Calculated properties

Formula  System  Method  Remark  Zn 1s BE shift (initial state only) vs. mean Zn BE of the defect-free film [eV]  Initial-state Zn 1s core-level shift (CLS) from the same atom's binding energy in the pristine structure [eV]
amorphous indium gallium zinc oxide with an atomic ratio of In:Ga:Zn = 1:3:6  Zn atom (neighbours O at 1.91, 1.96 and 2.02 Å; H at 1.67 Å; nearest metal Zn at 2.88 Å; 1.67 Å from the defect) at an O vacancy with one H 2.4 Å away (charge -1; as H on metal; the missing O was bonded to 2 In, 1 Ga and 1 Zn; the metals nearest to the vacant site are In at 1.7 Å, Ga at 1.9 Å, Zn at 2.3 Å, In at 2.6 Å and Zn at 3.4 Å)  r2SCAN meta-GGA  not checked against measurements; a learned potential made the glass; it may ionize in a larger cell; metals trap two of the electrons, and in HSE06 such forms are almost never as stable as charge +1; without the cell's charged background, about 0.2 eV higher per unit of positive charge; with the core hole its sign may differ  0.18  -0.05